DFT results

Q: What does r²SCAN give for WMoSi₃C₅ (space group R3m) ((0001)-plane biaxial strain: -3%)?
A: The theoretical band gap is 0.00 eV.

Task: estimate the evGW@r²SCAN result for MgMnSe2 (space group P-4m2) (+1% biaxial strain in the (001) plane).
Answer: theoretical band gap 3.18 eV

Task: estimate the HSE06+D3(BJ) result for NbPt₂Se₃Te₃ (space group P3m1).
Answer: theoretical band gap 0.00 eV

Task: estimate the r²SCAN-L result for Sc₄SnBiTe₂ (space group P2/m).
Answer: theoretical band gap 0.00 eV